First-principles data

At the PBEsol level, the band of the antisymmetric C-H stretch of CH3 bonded to Si (4 modes per cell) at the reacting site after the step O-H* + SiMe3(NMe2) → O-SiMe2(NMe2)* + CH4 on a-SiO2 surface at a coverage of 4.1 OH/nm² (computational cell 1.5 nm² in area) (remark: one small patch, and a learned potential made the glass; the product may have lower forms) shows a d_avg of the bonds involved in the stretching mode of 1.104 angstrom. According to rev-vdW-DF2, the band of the Si-H stretch of SiH bonded to Ge and two Si (one mode per cell) at the reacting site after the step Cl* + H* → HCl(g) (at two bonded surface atoms (Ge-Cl and Ge-H)) on otherwise H-passivated (110) surface of Si (computational cell 1.3 nm² in area) (remark: the product may have lower forms) has a d_avg of the bonds involved in the stretching mode of 1.511 angstrom. At the PBEsol level, the band of the N-H stretch of weakly hydrogen-bonded NH bonded to Hf and Si (one mode per cell) at the reacting site after the step N-H* + Hf(NEtMe)4 → N-Hf(NEtMe)3* + HNEtMe on β-Si3N4(0001) with NH2 and NH coverages of 6.0 and 6.0 nm⁻² (computational cell 1.5 nm² in area) (remark: the product may have lower forms) shows a d_avg of the bonds involved in the stretching mode of 1.026 angstrom. According to PBEsol, the band of the O-H stretch of hydrogen-bonded OH bonded to two Hf (one mode per cell) at the reacting site before the step OH* + CF3COOH → O2CCF3* + H2O on hydroxylated m-HfO2(-111) (2.3 terminal OH and 2.3 μ-OH per nm²) (computational cell 1.3 nm² in area) has a d_avg of the bonds involved in the stretching mode of 1.030 angstrom.